Computed values

| Formula | System | Functional | Remark | Result |
|---|---|---|---|---|
| bare bixbyite In2O3(111) | recoil ejection of O from the surface, kick 25° from the outward normal at a random open azimuth to the O atom, which has 3 O-In bonds to the surface and is outermost, 1.78 nm² cell at 0 K | PBEsol on r²SCAN geometries | not checked against measurements; not converged with the k-mesh | frozen-atom removal energy (to take neutral O far away with every atom frozen) 6.04 eV |
| W(110), with half a layer of O in threefold hollows (2×1) | recoil ejection of W from the surface, kick along the outward normal to the W atom, which has 10 W-W and 1 W-O bonds to the surface and lies 1.20 Å below the highest atom, 1.13 nm² cell at 0 K | r²SCAN | this method missed its lab check on differences between elements' cohesive energies; the free atom's calculated spin isn't the real one's | frozen-atom removal energy (to take neutral W far away with every atom frozen) 9.96 eV |
| (100) germanium substrate, originally bare with buckled dimers in a p(2×2) pattern, that has taken up 6.3 × 10¹⁴ Cl atoms cm⁻² | recoil ejection of GeCl from the surface, entire GeCl fragment knocked perpendicularly away from the surface, initially held by 3 Ge–Ge bonds with its Ge atom 2.03 Å lower than the highest atom, lateral cell area 1.28 nm², 0 K | HSE06 on r²SCAN geometries | the same calculation in r2SCAN missed its lab check on differences between elements' cohesive energies | frozen-atom removal energy (to take neutral GeCl far away with every atom frozen) 4.87 eV |
| chlorinated m-HfO2(-111) with 2.3 singly coordinated and 6.9 bridging Cl per nm² | recoil ejection of Cl from the surface, outward normal impulse on the chlorine atom, bound to the surface via 3 hafnium neighbors and recessed 0.47 Å from the highest atom, 1.31 nm² simulation cell at 0 K | PBEsol on r²SCAN geometries | not checked against measurements | frozen-atom removal energy (to take neutral Cl far away with every atom frozen) 5.19 eV |
| (110) surface of molybdenum, initially bare, with 4.8 fluorine atoms added per square nanometer | recoil ejection of MoF from the surface, whole MoF group kicked away from the surface along its normal, ligands shared with neighbours included, 10 Mo-Mo, 1 Mo-F and 2 F-Mo surface bonds, Mo 1.37 Å below the topmost atom, 0.84 nm² slab cell at 0 K | PBEsol on r²SCAN geometries | the same calculation in r2SCAN missed its lab check on differences between elements' cohesive energies | frozen-atom removal energy (to take neutral MoF far away with every atom frozen) 9.94 eV |
| AlN(10-10), with one F on each top Al and one H on each top N | recoil ejection of AlF from the surface, kick along the outward normal to the group AlF as a whole, which has 3 Al-N bonds to the surface and whose Al lies 1.56 Å below the highest atom, 0.93 nm² cell at 0 K | r²SCAN | not checked against measurements | frozen-atom removal energy (to take neutral AlF far away with every atom frozen) 9.28 eV |
| (100) silicon substrate, originally bare with buckled dimers in a p(2×2) pattern, that has taken up 13.5 × 10¹⁴ Br atoms cm⁻² | recoil ejection of Br from the surface, Br recoil perpendicular to and away from the surface, outermost site, 1 Br–Si surface bond, cell area 1.18 nm², 0 K | RPBE on r²SCAN geometries | the same calculation in r2SCAN missed its lab check on differences between elements' cohesive energies | frozen-atom removal energy (to take neutral Br far away with every atom frozen) 3.24 eV |
| α-cristobalite SiO2(101) with 4.9 F per nm², after adding 4.9 HF per nm² | recoil ejection of HF from the surface, HF kicked as a whole along the outward surface normal, no covalent bonds to the surface, F 1.21 Å below the highest atom, 1.63 nm² cell, 0 K | PBEsol on r²SCAN geometries | not checked against measurements | frozen-atom removal energy (to take neutral HF far away with every atom frozen) 1.08 eV |
| (110) surface of copper, initially bare, with 8.4 bromine atoms added per square nanometer | recoil ejection of Br from the surface, 0.72 nm² slab at 0 K, outermost Br launched along the outward normal, 2 bonds to substrate Cu | RPBE on r²SCAN geometries | the same calculation in r2SCAN missed its lab check on differences between elements' cohesive energies | frozen-atom removal energy (to take neutral Br far away with every atom frozen) 2.17 eV |
| (0001) surface of ruthenium, initially bare, with 1.3 fluorine atoms added per square nanometer | recoil ejection of F from the surface, 0.76 nm² slab at 0 K, outermost F launched along the outward normal, 3 bonds to substrate Ru | RPBE on r²SCAN geometries | the same calculation in r2SCAN missed its lab check on differences between elements' cohesive energies | frozen-atom removal energy (to take neutral F far away with every atom frozen) 3.82 eV |
| β-Si3N4(0001) surface with NH2 and NH densities of 6.0 and 6.0 nm⁻², then with 0.7 nm⁻² of HF added | recoil ejection of SiF(NH2) from the surface, center-of-mass impulse on SiF(NH2) along the outward normal, with its Si atom 1.57 Å below the highest atom and 2 Si-N bonds to the substrate, cell area 1.50 nm², T = 0 K | PBEsol on r²SCAN geometries | not checked against measurements | frozen-atom removal energy (to take neutral SiF(NH2) far away with every atom frozen) 8.73 eV |
| fully H-passivated, C-terminated 4H-SiC(000-1), one H per top C | recoil ejection of Si from the surface, outward normal impulse on the silicon atom, bound to the surface via 4 carbon neighbors and recessed 1.70 Å from the highest atom, 0.98 nm² simulation cell at 0 K | RPBE on r²SCAN geometries | not checked against measurements | frozen-atom removal energy (to take neutral Si far away with every atom frozen) 12.48 eV |
| (100) surface of aluminum, initially bare, with 18.9 chlorine atoms added per square nanometer | recoil ejection of AlCl2 from the surface, center-of-mass impulse on AlCl2 along the outward normal, with its Al atom 1.30 Å below the highest atom and 2 Al-Cl bonds to the substrate, cell area 1.27 nm², T = 0 K | r²SCAN | this method missed its lab check on differences between elements' cohesive energies | frozen-atom removal energy (to take neutral AlCl2 far away with every atom frozen) 2.40 eV |
| rearranged form of fluorinated β-Ga2O3(010), with terminal F and bridging F | recoil ejection of O from the surface, velocity given to the O atom at 50° from the outward normal, random unshadowed azimuth, O-Ga bonds to the surface: 3, 1.75 Å beneath the highest atom, 1.37 nm² cell, T = 0 K | r²SCAN+rVV10 on r²SCAN geometries | not checked against measurements | frozen-atom removal energy (to take neutral O far away with every atom frozen) 8.09 eV |
| (110) surface of GaAs, initially bare, with 3.0 chlorine atoms added per square nanometer | recoil ejection of As from the surface, kick along the outward normal to the As atom, which has 2 As-Ga and 1 As-As bonds to the surface and lies 0.50 Å below the highest atom, 1.35 nm² cell at 0 K | HSE06 on r²SCAN geometries | not checked against measurements | frozen-atom removal energy (to take neutral As far away with every atom frozen) 5.11 eV |
| bare (10-10) surface of wurtzite ZnO | recoil ejection of O from the surface, O recoil at polar 25° from the outward normal, random open azimuth, O outermost with 3 bonds to surface Zn atoms, 1.34 nm² slab cell, 0 K | r²SCAN+rVV10 on r²SCAN geometries | not checked against measurements | frozen-atom removal energy (to take neutral O far away with every atom frozen) 6.32 eV |
| MoS2 monolayer | recoil ejection of Mo from the surface, outward normal impulse on the molybdenum atom, bound to the surface via 6 sulfur neighbors and recessed 1.56 Å from the highest atom, 1.40 nm² simulation cell at 0 K | r²SCAN | not checked against measurements | frozen-atom removal energy (to take neutral Mo far away with every atom frozen) 13.70 eV |
| reconstructed a-InGaZnO4 surface with OH, where F has displaced OH at 6.9 per square nanometre | recoil ejection of GaF from the surface, kick along the outward normal to the group GaF as a whole with ligands that it shared with its neighbours, which has 3 Ga-O, 1 Ga-F and 1 F-In bonds to the surface and whose Ga lies 1.70 Å below the highest atom, 1.16 nm² cell at 0 K | r²SCAN+rVV10 on r²SCAN geometries | not checked against measurements; a learned potential made the glass | frozen-atom removal energy (to take neutral GaF far away with every atom frozen) 9.67 eV |
| GaN(0001) terminated by OH on 75 % and H2O on 25 % of the top-layer Ga atoms | recoil ejection of N from the surface, outward normal impulse on the nitrogen atom, bound to the surface via 4 gallium neighbors and recessed 2.95 Å from the highest atom, 1.05 nm² simulation cell at 0 K | r²SCAN | not checked against measurements | frozen-atom removal energy (to take neutral N far away with every atom frozen) 8.96 eV |
| Si0.5Ge0.5(100)-(2×1), with one H on each dimer atom, then modified (added O: 3.3 per nm²) | recoil ejection of SiO from the surface, kick along the outward normal to the group SiO as a whole with ligands that it shared with its neighbours, which has 3 Si-Ge and 1 O-Si bonds to the surface and whose Si lies 3.54 Å below the highest atom, 1.22 nm² cell at 0 K | HSE06 on r²SCAN geometries | not checked against measurements | frozen-atom removal energy (to take neutral SiO far away with every atom frozen) 7.90 eV |
| bare TiN(100) modified by 2:1 O-for-N replacement (8.4/nm²) | recoil ejection of O from the surface, outward normal impulse on the oxygen atom, bound to the surface via 3 titanium neighbors and recessed 0.21 Å from the highest atom, 0.71 nm² simulation cell at 0 K | r²SCAN | not checked against measurements | frozen-atom removal energy (to take neutral O far away with every atom frozen) 9.17 eV |
| bare rutile GeO2 (110) slab | recoil ejection of Ge from the surface, outward normal impulse on the germanium atom, bound to the surface via 5 oxygen neighbors and recessed 1.48 Å from the highest atom, 1.07 nm² simulation cell at 0 K | r²SCAN+rVV10 on r²SCAN geometries | not checked against measurements | frozen-atom removal energy (to take neutral Ge far away with every atom frozen) 15.36 eV |
| clean TaC(100) | recoil ejection of Ta from the surface, outward normal impulse on the tantalum atom, bound to the surface via 5 carbon neighbors and recessed 0.18 Å from the highest atom, 0.79 nm² simulation cell at 0 K | PBEsol on r²SCAN geometries | not checked against measurements | frozen-atom removal energy (to take neutral Ta far away with every atom frozen) 14.24 eV |
| unsupported monolayer h-BN | recoil ejection of N from the surface, N recoil at polar 25° from the outward normal, random open azimuth, N outermost with 3 bonds to surface B atoms, 4.06 nm² slab cell, 0 K | r²SCAN+rVV10 on r²SCAN geometries | not checked against measurements | frozen-atom removal energy (to take neutral N far away with every atom frozen) 13.24 eV |